Calculated properties

We ran r²SCAN on Sn3CoCu2S8 [R-3m] (remark: has imaginary modes; may be too low, without LO-TO splitting) and found that its phonon cutoff frequency is 369 1/cm.

We ran r²SCAN on MgSeO3 [Pnma] and found that its phonon cutoff frequency is 823 1/cm, its highest long-wavelength LO phonon frequency ωLO is 823 1/cm, its mean phonon frequency is 375 1/cm, its Debye temperature from the mean phonon frequency is 720 K, its widest gap in the phonon density of states is 103 1/cm and its zero-point vibrational energy is 69.8 meV atom⁻¹.

We ran r2SCAN+rVV10 on GaInAg2Te4 [I-4] and found that its phonon cutoff frequency is 208 1/cm, its highest long-wavelength LO phonon frequency ωLO is 208 1/cm, its mean phonon frequency is 110 1/cm, its Debye temperature from the mean phonon frequency is 210 K, its widest gap in the phonon density of states is 21 1/cm and its zero-point vibrational energy is 20.4 meV atom⁻¹.

When SrZn2F6 [P-31m] is calculated with r²SCAN, the phonon cutoff frequency is 465 1/cm, the highest long-wavelength LO phonon frequency ωLO is 465 1/cm, the mean phonon frequency is 237 1/cm, the Debye temperature from the mean phonon frequency is 454 K, the widest gap in the phonon density of states is 0 1/cm and the zero-point vibrational energy is 44.1 meV atom⁻¹.

When W2ZnLi2O8 [P-1] is calculated with r²SCAN, the phonon cutoff frequency is 964 1/cm, the highest long-wavelength LO phonon frequency ωLO is 964 1/cm, the mean phonon frequency is 389 1/cm, the Debye temperature from the mean phonon frequency is 746 K, the widest gap in the phonon density of states is 12 1/cm and the zero-point vibrational energy is 72.3 meV atom⁻¹.

We ran r2SCAN+U on BaMnSnF6 [P3] and found that its phonon cutoff frequency is 438 1/cm, its highest long-wavelength LO phonon frequency ωLO is 438 1/cm, its mean phonon frequency is 199 1/cm, its Debye temperature from the mean phonon frequency is 382 K, its widest gap in the phonon density of states is 11 1/cm and its zero-point vibrational energy is 37.1 meV atom⁻¹.

When BiGdO4 [C2/c] is calculated with r²SCAN, the phonon cutoff frequency is 654 1/cm, the mean phonon frequency is 313 1/cm, the Debye temperature from the mean phonon frequency is 601 K, the widest gap in the phonon density of states is 0 1/cm, the zero-point vibrational energy is 58.2 meV atom⁻¹ and the cv at 298 K is 0.280 J/(g K).

We ran r²SCAN on Mg6Ni16Si7 [Fm-3m] and found that its phonon cutoff frequency is 435 1/cm, its mean phonon frequency is 238 1/cm, its Debye temperature from the mean phonon frequency is 457 K, its widest gap in the phonon density of states is 32 1/cm, its zero-point vibrational energy is 44.3 meV atom⁻¹ and its cv at 298 K is 0.501 J/(g K).